Compound & Case & Functional & Remark & Result \\
\hline
clean TiN(100) slab & surface Ti atom (bonded to 5 N, and to C of the adsorbate; 0.1 Å below the adsorbate-free surface's top heavy atom; one of 2 alike) beside intact adsorbed CF, adsorption density 0.86 nm⁻² & r²SCAN ΔSCF on r²SCAN+rVV10 geometries & its lab check passed, but had no case like this; its calibration, in a metal, may not carry over; at best metastable, as a reacted form is lower & Ti 2p3/2 core-level binding energy (CLBE, Fermi-level reference, aligned to one measured peak) 454.85 eV \\
TiN(001)–monoclinic ZrO$_2$(010)–TiN(001) sandwich structure & Ti atom (bonded to 4 N at 2.04 to 2.14 Å and 1 O at 2.23 Å; 3.3 Å from the defect's centre; in the electrode's outer plane) at Al on N's site (2.4 Å into the monoclinic ZrO2(010) from the electrode's outer plane) in a stack & LAK ΔSCF on r²SCAN geometries & atoms' shifts narrowly missed their lab check; one small model of the interface; the stack has a lower, rebuilt form; includes a wider rearrangement of the stack; atoms move off their sites; the stack's own moments are left out & Ti 2p3/2 XPS peak position in binding energy (E$_F$ = 0, calibrated to one measured peak) 454.73 eV; shift in the titanium 2p binding energy from its average in the interior of the electrode in the structure without the defect -0.27 eV \\
bare anatase-phase TiO$_2$ (101) substrate & surface Ti atom (bonded to 5 O, and to F of the adsorbate; 0.9 Å below the adsorbate-free surface's top heavy atom; one of 2 alike) beside reacted hexafluorobutadiene (rearranged), adsorption density 0.86 nm⁻² & r²SCAN ΔSCF on r²SCAN+rVV10 geometries & its lab check passed, but had no case like this; its calibration, in a metal, may not carry over; other products may be lower; less sure for a transition metal in a compound & BE(Ti 2p3/2) relative to E$_{vac}$ of the surface prior to adsorption (single-line experimental calibration) 463.27 eV \\
bare Ti(0001) & surface Ti atom (bonded to H and 9 Ti, and to O of the adsorbate; level with the adsorbate-free surface's top heavy atom) beside reacted MeOH (split into CH3O (on Ti) and H (on Ti)), coverage 0.84 per nm² & r²SCAN ΔSCF on r²SCAN+rVV10 geometries & its lab check passed, but had no case like this; other products may be lower & Ti 2p3/2 core-level binding energy (CLBE, Fermi-level reference, aligned to one measured peak) 453.81 eV; binding energy offset of the titanium 2p3/2 photoemission peak from the substrate's own peak 0.09 eV; initial-state part of BE(Ti 2p3/2) − BE(substrate Ti 2p3/2) 0.23 eV; final-state term of ΔE$_B$(Ti 2p3/2) relative to the substrate peak -0.14 eV \\